{"formula": "rutile TiO2 with 2 In for Ti and 1 Mo for Ti in 16 formula units", "case": "lowest arrangement found, stress-free, space group P1, the ideal rutile cell's axes a ≤ b, single domain at 0 K and fixed strain", "xc": "LDA", "remark": "the same calculation in r2SCAN+rVV10 missed its lab check; the rutile cell can't hold a distortion that may lower it; undoped rutile TiO2 comes out much too soft", "Tr(ε_static)/3": 124, "static k-value in the a direction": 87.3, "total (electronic + ionic) dielectric constant along b": 92.2, "total (ionic + electronic) dielectric constant in the c direction": 193}
{"formula": "perovskite SrTiO3 with 4 Nd for Sr and 4 Al for Ti in 8 formula units", "case": "one quasi-random cell, stress-free, space group Cc, pseudocubic axes a ≤ b ≤ c, single domain at 0 K and fixed strain", "xc": "PBEsol", "remark": "the same calculation in r2SCAN+rVV10 missed its lab check; omits the quantum motion that keeps real SrTiO3 non-polar", "Tr(ε_static)/3": 45.5, "static k-value in the a direction": 45.7, "total (electronic + ionic) dielectric constant along b": 45.5, "total (ionic + electronic) dielectric constant in the c direction": 45.5}
{"formula": "(100)-oriented TiO₂/ZrO₂ superlattice in the rutile structure", "case": "7 and 1 cation planes in turn, stress-free, space group P2/m, the ideal rutile cell's axes, single domain at 0 K and fixed strain", "xc": "LDA", "remark": "the same calculation in r2SCAN+rVV10 missed its lab check; the rutile cell can't hold a distortion that may lower it; functionals disagree on whether it's polar; undoped rutile TiO2 comes out much too soft", "Tr(ε_static)/3": 470, "out-of-plane static relative permittivity": 142, "static k-value in the a direction": 142, "total (electronic + ionic) dielectric constant along b": 176, "total (ionic + electronic) dielectric constant in the c direction": 1090}
{"formula": "monoclinic HfO₂, space group P21/c, doped with yttrium (12.5% of cation sites) and containing 3.12% compensating oxygen vacancies", "case": "clamped to the polar phase's (001) plane at -2% biaxial strain, in its own lowest orientation, one quasi-random Hf28Y4O62 cell", "xc": "r2SCAN+rVV10", "remark": "not checked against measurements", "orientationally averaged static dielectric constant, clamped cell": 16.4, "out-of-plane static permittivity at fixed strain, long axis along the film normal and twofold axis in plane": 14.8, "one third of the trace of the optical dielectric tensor": 4.48, "smallest principal component of the clamped static dielectric tensor": 14.4, "intermediate principal static dielectric constant at constant strain": 16.9, "largest principal static dielectric constant at fixed strain": 17.8}
{"formula": "ZrO₂:Sn (Pca2₁, Sn on 6.25% of cation sites)", "case": "(001) film at 0% biaxial strain, one quasi-random Zr30Sn2O64 cell", "xc": "LDA", "remark": "not checked against measurements", "orientationally averaged static dielectric constant, clamped cell": 24.3, "out-of-plane static dielectric constant at fixed strain": 26.0, "one third of the trace of the optical dielectric tensor": 5.48, "static dielectric constant along the long a axis at fixed strain": 20.8, "static relative permittivity ε_r along the b axis at constant strain": 26.2, "clamped static relative permittivity along the polar axis c": 26.0}
{"formula": "monoclinic (P21/c) HfO2 with La on 3.12% of the cation sites and V on 3.12% of the cation sites", "case": "stress-free, one quasi-random Hf30LaVO64 cell", "xc": "LDA", "orientationally averaged static dielectric constant, clamped cell": 19.2, "smallest principal component of the clamped static dielectric tensor": 15.3, "intermediate principal static dielectric constant at constant strain": 20.2, "largest principal static dielectric constant at fixed strain": 22.1}
{"formula": "Ruddlesden-Popper Sr4Ti3O10 with 1 Ba for Sr in 2 formula units", "case": "stress-free, space group Amm2, the ideal Ruddlesden-Popper cell's axes a ≤ b, single domain at 0 K and fixed strain", "xc": "PBEsol", "remark": "the same calculation in r2SCAN+rVV10 missed its lab check; a very soft mode makes the permittivity uncertain along one axis; functionals disagree over twofold along one direction", "Tr(ε_static)/3": 1040, "static k-value in the a direction": 1550, "total (electronic + ionic) dielectric constant along b": 1550, "total (ionic + electronic) dielectric constant in the c direction": 41.3}
{"formula": "monoclinic (P21/c) Hf₀.₅Zr₀.₅O₂ with S on 1.56% of the anion sites", "case": "stress-free, one quasi-random Hf16Zr16O63S cell", "xc": "LDA", "orientationally averaged static dielectric constant, clamped cell": 19.2, "smallest principal component of the clamped static dielectric tensor": 15.6, "intermediate principal static dielectric constant at constant strain": 19.8, "largest principal static dielectric constant at fixed strain": 22.0}
{"formula": "tetragonal (P42/nmc) Hf0.5Zr0.5O2 with Mg on 3.12% of the cation sites and Ta on 6.25% of the cation sites", "case": "stress-free, one quasi-random Zr15Hf14Ta2MgO64 cell", "xc": "LDA", "remark": "the same calculation in r2SCAN+rVV10 missed its lab check; functionals disagree widely", "orientationally averaged static dielectric constant, clamped cell": 56.4, "smallest principal component of the clamped static dielectric tensor": 20.1, "intermediate principal static dielectric constant at constant strain": 65.8, "largest principal static dielectric constant at fixed strain": 83.4}
{"formula": "halite-structure MgO with 2 Ge and 2 vacancies on the Mg sublattice per 16 formula units", "case": "lowest arrangement found, stress-free, space group P4mm, pseudocubic axes a ≤ b ≤ c, single domain at 0 K and fixed strain", "xc": "r2SCAN+rVV10 with PBEsol's Born charges and ε∞", "remark": "this method missed its lab check; functionals disagree over twofold along one direction; functionals disagree on whether it's polar; the cell is polar, so this may be a frozen ferroelectric's response; r2SCAN+rVV10 misses the rise in permittivity seen in real (Be,Mg)O films", "Tr(ε_static)/3": 39.2, "static k-value in the a direction": 99.6, "total (electronic + ionic) dielectric constant along b": 9.05, "total (ionic + electronic) dielectric constant in the c direction": 9.05}
{"formula": "polar orthorhombic (Pca21) ZrO2 with Mg on 3.12% of the cation sites, compensating vacancies on 1.56% of the O sites and uncompensated vacancies on 3.12% of the O sites", "case": "stress-free, one quasi-random Zr31MgO61 cell", "xc": "HSE06", "remark": "not checked against measurements", "orientationally averaged static dielectric constant, clamped cell": 26.3, "one third of the trace of the optical dielectric tensor": 4.94, "static dielectric constant along the long a axis at fixed strain": 21.4, "static relative permittivity ε_r along the b axis at constant strain": 27.4, "clamped static relative permittivity along the polar axis c": 30.1}
{"formula": "cation–anion co-doped tetragonal ZrO₂ (P42/nmc) with V on 6.25% of cation sites and N on 3.12% of anion sites", "case": "stress-free, one quasi-random Zr30V2O62N2 cell", "xc": "HSE06", "remark": "the same calculation in r2SCAN+rVV10 missed its lab check", "orientationally averaged static dielectric constant, clamped cell": 48.6, "smallest principal component of the clamped static dielectric tensor": 20.4, "intermediate principal static dielectric constant at constant strain": 55.9, "largest principal static dielectric constant at fixed strain": 69.4}
{"formula": "monoclinic (P21/c) ZrO2 with Ga on 12.5% of the cation sites and compensating vacancies on 3.12% of the O sites", "case": "clamped to the polar phase's (111) plane at 0% biaxial strain, in its own lowest orientation, one quasi-random Zr28Ga4O62 cell", "xc": "r2SCAN", "remark": "not checked against measurements; the monoclinic phase is strongly distorted", "orientationally averaged static dielectric constant, clamped cell": 25.4, "static permittivity normal to the film at fixed strain, with its long axis at about 55° to the film's normal, its twofold axis at about 55° to the film's normal and the normal within its acute angle": 21.4, "one third of the trace of the optical dielectric tensor": 4.68, "smallest principal component of the clamped static dielectric tensor": 17.4, "intermediate principal static dielectric constant at constant strain": 23.2, "largest principal static dielectric constant at fixed strain": 35.6}
{"formula": "polar orthorhombic HfO₂ (space group Pca2_1) with 9.38% of the cations replaced by Sc and 9.38% by V", "case": "stress-free, one quasi-random Hf26Sc3V3O64 cell", "xc": "LDA", "orientationally averaged static dielectric constant, clamped cell": 32.1, "static dielectric constant along the long a axis at fixed strain": 31.0, "static relative permittivity ε_r along the b axis at constant strain": 37.8, "clamped static relative permittivity along the polar axis c": 27.4}
{"formula": "TiO₂ in the rutile structure with 4 V in place of Ti and 1 vacant Ti site for every 16 formula units", "case": "lowest arrangement found, stress-free, space group C2, the ideal rutile cell's axes a ≤ b, single domain at 0 K and fixed strain", "xc": "PBEsol", "remark": "the same calculation in r2SCAN+rVV10 missed its lab check; a very soft mode makes the permittivity uncertain along one axis; functionals disagree on how polar it is; the cell is polar, so this may be a frozen ferroelectric's response; undoped rutile TiO2 comes out much too soft", "Tr(ε_static)/3": 264, "static k-value in the a direction": 292, "total (electronic + ionic) dielectric constant along b": 292, "total (ionic + electronic) dielectric constant in the c direction": 208}
{"formula": "C-doped Pca2₁ Hf₀.₅Zr₀.₅O₂ with C substituting on 3.12% of the anion sublattice and compensating O vacancies on 3.12% of O sites", "case": "stress-free, one quasi-random Hf16Zr16C2O60 cell", "xc": "HSE06", "orientationally averaged static dielectric constant, clamped cell": 24.0, "static dielectric constant along the long a axis at fixed strain": 20.7, "static relative permittivity ε_r along the b axis at constant strain": 25.2, "clamped static relative permittivity along the polar axis c": 26.2}
{"formula": "perovskite superlattice with SrTiO₃ and LaScO₃ layered parallel to the (001) plane", "case": "1 and 1 cation planes in turn, stress-free, space group Pc, pseudocubic axes a ≤ b, single domain at 0 K and fixed strain", "xc": "LDA", "remark": "the same calculation in r2SCAN+rVV10 missed its lab check; the cell is polar, so this may be a frozen ferroelectric's response; omits the quantum motion that keeps real SrTiO3 non-polar", "Tr(ε_static)/3": 51.9, "out-of-plane static relative permittivity": 37.5, "static k-value in the a direction": 59.2, "total (electronic + ionic) dielectric constant along b": 59.2, "total (ionic + electronic) dielectric constant in the c direction": 37.5}
{"formula": "monoclinic (P21/c) HfO2 with Sr on 6.25% of the cation sites and Mo on 6.25% of the cation sites", "case": "stress-free, one quasi-random Hf28Sr2Mo2O64 cell", "xc": "PBEsol", "orientationally averaged static dielectric constant, clamped cell": 21.0, "smallest principal component of the clamped static dielectric tensor": 17.0, "intermediate principal static dielectric constant at constant strain": 22.2, "largest principal static dielectric constant at fixed strain": 23.9}
{"formula": "perovskite (BaTiO₃)_8 cell with 1 O missing and Er occupying 2 of the Ti positions", "case": "lowest arrangement found, stress-free, space group P1, pseudocubic axes a ≤ b ≤ c, single domain at 0 K and fixed strain", "xc": "PBEsol", "remark": "the same calculation in r2SCAN+rVV10 missed its lab check", "Tr(ε_static)/3": 28.6, "static k-value in the a direction": 28.2, "total (electronic + ionic) dielectric constant along b": 28.2, "total (ionic + electronic) dielectric constant in the c direction": 29.6}
{"formula": "Y/Cl co-substituted polar orthorhombic ZrO₂, Y at 3.12% of the cation sublattice and Cl at 1.56% of the anion sublattice", "case": "stress-free, one quasi-random Zr31YO63Cl cell", "xc": "LDA", "orientationally averaged static dielectric constant, clamped cell": 24.6, "static dielectric constant along the long a axis at fixed strain": 21.4, "static relative permittivity ε_r along the b axis at constant strain": 26.7, "clamped static relative permittivity along the polar axis c": 25.6}
{"formula": "tetragonal (P42/nmc) ZrO2 with Al on 12.5% of the cation sites and compensating vacancies on 3.12% of the O sites", "case": "clamped to the polar phase's (001) plane at +2% biaxial strain, in its own lowest orientation, one quasi-random Zr28Al4O62 cell", "xc": "PBEsol", "remark": "the same calculation in r2SCAN+rVV10 missed its lab check; the tetragonal cell is distorted, and is tetragonal only on average", "orientationally averaged static dielectric constant, clamped cell": 29.2, "clamped out-of-plane static dielectric constant with the c axis lying in the film plane": 30.7, "smallest principal component of the clamped static dielectric tensor": 19.5, "intermediate principal static dielectric constant at constant strain": 30.8, "largest principal static dielectric constant at fixed strain": 37.5}
{"formula": "perovskite superlattice with CaTiO₃ and CaZrO₃ layered parallel to the (111) plane", "case": "3 and 1 cation planes in turn, stress-free, space group P21/c, pseudocubic axes a ≤ b ≤ c, single domain at 0 K and fixed strain", "xc": "LDA", "remark": "the same calculation in r2SCAN+rVV10 missed its lab check; r2SCAN+rVV10 overestimates undoped CaTiO3's permittivity", "Tr(ε_static)/3": 96.0, "out-of-plane static relative permittivity": 87.6, "static k-value in the a direction": 95.0, "total (electronic + ionic) dielectric constant along b": 96.5, "total (ionic + electronic) dielectric constant in the c direction": 96.5}
{"formula": "perovskite-type BaTiO₃ in which zinc replaces 1 of the barium atoms in 8 formula units", "case": "stress-free, space group P4mm, pseudocubic axes a ≤ b ≤ c, single domain at 0 K and fixed strain", "xc": "LDA", "remark": "the same calculation in r2SCAN+rVV10 missed its lab check; the cell is polar, so this may be a frozen ferroelectric's response", "Tr(ε_static)/3": 108, "static k-value in the a direction": 151, "total (electronic + ionic) dielectric constant along b": 151, "total (ionic + electronic) dielectric constant in the c direction": 22.5}
{"formula": "B1 CaO with 1 substitutional Be on the Ca sublattice per 16-formula-unit supercell", "case": "stress-free, space group R3m, pseudocubic axes a ≤ b ≤ c, single domain at 0 K and fixed strain", "xc": "PBEsol", "remark": "the same calculation in r2SCAN+rVV10 missed its lab check", "Tr(ε_static)/3": 14.6, "static k-value in the a direction": 14.6, "total (electronic + ionic) dielectric constant along b": 14.6, "total (ionic + electronic) dielectric constant in the c direction": 14.6}
{"formula": "monoclinic (P21/c) Hf0.5Zr0.5O2 with Tb on 6.25% of the cation sites and compensating vacancies on 1.56% of the O sites", "case": "stress-free, one quasi-random Hf15Zr15Tb2O63 cell", "xc": "LDA", "orientationally averaged static dielectric constant, clamped cell": 18.1, "smallest principal component of the clamped static dielectric tensor": 15.2, "intermediate principal static dielectric constant at constant strain": 18.7, "largest principal static dielectric constant at fixed strain": 20.4}
{"formula": "Al/H co-substituted polar orthorhombic HfO₂, Al at 6.25% of the cation sublattice and H at 3.12% of the anion sublattice", "case": "stress-free, one quasi-random Hf30Al2O62H2 cell", "xc": "r2SCAN+rVV10", "orientationally averaged static dielectric constant, clamped cell": 21.1, "static dielectric constant along the long a axis at fixed strain": 18.3, "static relative permittivity ε_r along the b axis at constant strain": 22.9, "clamped static relative permittivity along the polar axis c": 22.3}
{"formula": "polar orthorhombic (Pca21) Hf0.5Zr0.5O2 with Al on 6.25% of the cation sites and F on 3.12% of the anion sites", "case": "stress-free, one quasi-random Hf15Zr15Al2O62F2 cell", "xc": "HSE06", "orientationally averaged static dielectric constant, clamped cell": 22.8, "static dielectric constant along the long a axis at fixed strain": 18.9, "static relative permittivity ε_r along the b axis at constant strain": 24.5, "clamped static relative permittivity along the polar axis c": 25.1}
{"formula": "(Sr, Zr) co-substituted perovskite BaTiO₃ (1 Sr on Ba sites and 1 Zr on Ti sites per 8 formula units)", "case": "one quasi-random cell, stress-free, space group R3m, pseudocubic axes a ≤ b ≤ c, single domain at 0 K and fixed strain", "xc": "r2SCAN+rVV10 with PBEsol's Born charges and ε∞", "remark": "this method missed its lab check; the cell is polar, so this may be a frozen ferroelectric's response", "Tr(ε_static)/3": 43.4, "static k-value in the a direction": 43.4, "total (electronic + ionic) dielectric constant along b": 43.4, "total (ionic + electronic) dielectric constant in the c direction": 43.4}
{"formula": "8-formula-unit perovskite SrHfO₃ supercell with 1 Bi_Sr and 1 K_Sr", "case": "lowest arrangement found, stress-free, space group Pm, pseudocubic axes a ≤ b ≤ c, single domain at 0 K and fixed strain", "xc": "PBEsol", "remark": "the same calculation in r2SCAN+rVV10 missed its lab check; the cell is polar, so this may be a frozen ferroelectric's response", "Tr(ε_static)/3": 42.8, "static k-value in the a direction": 48.7, "total (electronic + ionic) dielectric constant along b": 44.3, "total (ionic + electronic) dielectric constant in the c direction": 35.3}
{"formula": "tetragonal (P42/nmc) HfO2 with N on 3.12% of the anion sites and compensating vacancies on 1.56% of the O sites", "case": "clamped to the polar phase's (001) plane at -2% biaxial strain, in its own lowest orientation, Hf32O61N2 cell", "xc": "r2SCAN", "remark": "the same calculation in r2SCAN+rVV10 missed its lab check; the tetragonal cell is distorted, and is tetragonal only on average", "orientationally averaged static dielectric constant, clamped cell": 34.7, "static ε_zz at fixed strain (z along both the film normal and the fourfold axis)": 19.2, "smallest principal component of the clamped static dielectric tensor": 19.2, "intermediate principal static dielectric constant at constant strain": 38.2, "largest principal static dielectric constant at fixed strain": 46.6}
{"formula": "(Ta, N) co-substituted perovskite SrZrO₃ (1 Ta on Zr sites and 1 N on O sites per 8 formula units)", "case": "lowest arrangement found, stress-free, space group P1, pseudocubic axes a ≤ b ≤ c, single domain at 0 K and fixed strain", "xc": "PBEsol", "remark": "the same calculation in r2SCAN+rVV10 missed its lab check; the cell is polar, so this may be a frozen ferroelectric's response", "Tr(ε_static)/3": 41.5, "static k-value in the a direction": 43.7, "total (electronic + ionic) dielectric constant along b": 41.1, "total (ionic + electronic) dielectric constant in the c direction": 39.7}
{"formula": "polar orthorhombic (Pca21) HfO2 with Sr on 3.12% of the cation sites, compensating vacancies on 1.56% of the O sites and uncompensated vacancies on 3.12% of the O sites", "case": "stress-free, one quasi-random Hf31SrO61 cell", "xc": "r2SCAN", "remark": "not checked against measurements", "orientationally averaged static dielectric constant, clamped cell": 22.0, "one third of the trace of the optical dielectric tensor": 4.99, "static dielectric constant along the long a axis at fixed strain": 19.6, "static relative permittivity ε_r along the b axis at constant strain": 23.3, "clamped static relative permittivity along the polar axis c": 23.1}